Crystal  Symmetry  System  Method  Remark  Result
CaCuBi  P63/mmc  -  r2SCAN+rVV10  -  total magnetic moment per atom 0.00 Bohr magnetons per atom
CuGaSe2 grown at 900 °C (anion share 1, Cu share 1) with Zn at a doping level of 10^20.4 cm⁻³  -  -  HSE (33% exact exchange) defect energies with mass action  in holes, at the solubility limit  base-10 logarithm of the doping limit per cm³ 19.96
LiRaPt2Al2  P-3m1  -  r2SCAN+rVV10  -  total magnetic moment per atom 0.00 Bohr magnetons per atom
Tl2O  R-3m, no. 166  -  DFT-HSE06  -  computed minimum vertical gap between the valence and conduction bands 0.92 eV
PbLa2S3F2  P4/nmm, no. 129  -  DFT-r2SCAN  -  V/N 21.1 Å³ per atom
BiSbBr4Cl2  C2  -  r2SCAN+rVV10  -  lowest optical phonon frequency at Γ -25 1/cm; highest phonon frequency at Γ with the non-analytical term correction 241 1/cm
GaN (dopant: Mg, doping density: 10^17.7/cm³, growth: 1400 °C at anion share 1)  -  -  HSE (33% exact exchange)  -  acceptor level measured from the valence-band edge 0.461 eV
Th3N4  R-3m  (0001) surface  r2SCAN+rVV10  -  surface energy 1.33 J/m2
ZrMnAs  P-62m, no. 189  -  DFT-r2SCAN  -  ρ 7.32 g/cm3; energy above the convex hull of competing phases 26 meV atom⁻¹; cohesive energy 4.79 eV per atom; D(E_F) 0.51 per eV per atom
MgTl  R-3m, no. 166  no spin  DFT-r2SCAN  -  ρ 7.53 g/cm3; cohesive energy 1.89 eV per atom; D(E_F) 0.417 per eV per atom
PtIn  P63/mmc  (10-10) surface  RPBE  -  COOH adsorption energy (RPBE) -0.01 eV; HCOO adsorption energy (RPBE) -0.83 eV; difference in adsorption energies ΔΔE_ads(COOH − HCOO) at the RPBE level 0.82 eV
GaAs incorporating 10% GaP and 10^18.1 magnesium atoms per cm³, grown at 1000 °C with anion share 0 under a hydrogen pressure of 10^−2 bar and subsequently heat-treated at 500 °C  -  -  VASP (PBEsol)  in holes, at the solubility limit  base-10 logarithm of the doping limit per cm³ 19.33
SiO2: α-quartz with 1 Al and 1 H added, and 2 O and 1 Si removed, in charge state +2, structure 9ba693  -  -  DFT-r2SCAN  -  relative energy (starting structure = 0) -2.42 eV
Si: silicon with 1 B and 1 F added, and 3 Si removed, in charge state −1, structure a322f1  -  -  Ours   (PBEsol)  -  relative energy (starting structure = 0) -0.13 eV
CdBe3Se4  I-42m, no. 121  -  r2SCAN+rVV10  -  computed minimum vertical gap between the valence and conduction bands 3.10 eV
Ba2AuO2Br  Immm  (101) surface  r2SCAN+rVV10  -  surface energy 0.54 J/m2
LaMgNi  P-62m  -  DFT-r2SCAN  -  V/N 22.2 Å³ per atom
tetragonal Ruddlesden-Popper Sr3Hf2O7  I4/mmm  -  DFT-HSE06  -  computed minimum vertical gap between the valence and conduction bands 5.48 eV
Na3Sm2Er3Cl18  P-6, no. 174  -  r2SCAN+rVV10  -  ΔE_f -2.56 eV per atom
Si, doped with 10^19.8 cm⁻³ Ga, grown at 650 °C  -  -  VASP (PBEsol with hybrid band edges)  in holes, at the solubility limit  base-10 logarithm of the doping limit per cm³ 18.63
SrMgP2O7  P2_1, no. 4  -  r2SCAN+rVV10  -  ΔE_f -2.91 eV per atom
Y2GeI2  R-3m  -  rev-vdW-DF2  -  V/N 32.1 Å³ per atom
ScCu2PbP2  P-3m1, no. 164  face: (0 0 1)  DFT-r2SCAN  -  area-averaged γ of the equilibrium crystal shape (ECS) 0.62 J/m2; flatness of the equilibrium crystal shape 2.24; crystal elongation from the Wulff construction 1; equilibrium morphology sphericity 0.81; 5 nm particle formation energy -0.493 eV per atom; A({0001})/A_total from the Wulff construction 42 %
CaPtAl4Si2  P-3m1, no. 164  -  DFT-PBEsol  -  ΔE_f -0.52 eV per atom